{"formula": "m-HfO2", "case": "Ru dopant on a Hf site, charge 0, spin 1, about C1 symmetry, nucleus: O with 1 Ru at 2.11 Å and 3 Hf at 2.15 to 2.27 Å, 2.11 Å from the atom with the most spin", "xc": "PBEsol on HSE06 geometries", "¹⁷O Fermi contact term [MHz]": -5.62, "electron–nuclear dipolar coupling constant T for ¹⁷O (A∥ = A_iso + 2T) [MHz]": 2.45, "e²qQ/h for ¹⁷O [MHz]": -2.69, "site spin magnetisation (Voronoi-cell integration) [electrons]": 0.057}
{"formula": "alpha-quartz SiO2", "case": "Au dopant on a Si site, charge 0, spin 1/2, about C1 symmetry, nucleus: O with 1 Si at 1.65 Å and 1 Au at 1.88 Å, with the most spin", "xc": "PBEsol on HSE06 geometries", "¹⁷O Fermi contact term [MHz]": -6.75, "electron–nuclear dipolar coupling constant T for ¹⁷O (A∥ = A_iso + 2T) [MHz]": -44.9, "site spin magnetisation (Voronoi-cell integration) [electrons]": 0.274}
{"formula": "α-Al2O3", "case": "N dopant on an O site paired with a H interstitial, charge +1, spin 1/2, about C1 symmetry, nucleus: O with 4 Al at 1.86 to 2.00 Å, 2.68 Å from the atom with the most spin", "xc": "PBEsol on HSE06 geometries", "¹⁷O Fermi contact term [MHz]": -2.98, "electron–nuclear dipolar coupling constant T for ¹⁷O (A∥ = A_iso + 2T) [MHz]": -8.27, "e²qQ/h for ¹⁷O [MHz]": 1.78, "site spin magnetisation (Voronoi-cell integration) [electrons]": 0.050}
{"formula": "monoclinic ZrO2", "case": "Si dopant on a Zr site, charge +1, spin 1/2, about C1 symmetry, nucleus: O with 2 Zr at 2.08 to 2.12 Å and 1 O at 2.38 Å, with the most spin", "xc": "DD-PBE0 on HSE06 geometries", "¹⁷O Fermi contact term [MHz]": -40.4, "electron–nuclear dipolar coupling constant T for ¹⁷O (A∥ = A_iso + 2T) [MHz]": -119, "e²qQ/h for ¹⁷O [MHz]": -13.2, "site spin magnetisation (Voronoi-cell integration) [electrons]": 0.793}
{"formula": "monoclinic Ga1 In1 O4 Zn1", "sg": "P2/m, No. 10", "case": "Fe dopant on a Ga site, Ga and Zn ordered in rows, charge 0, spin 5/2, about Cs symmetry, nucleus: O with 1 Fe at 1.97 Å and 3 In at 2.20 to 2.23 Å, 1.97 Å from the atom with the most spin", "xc": "r²SCAN on HSE06 geometries", "remark": "in a test radical the isotropic part was over 25% off the all-electron value", "¹⁷O Fermi contact term [MHz]": -14.7, "electron–nuclear dipolar coupling constant T for ¹⁷O (A∥ = A_iso + 2T) [MHz]": -2.26}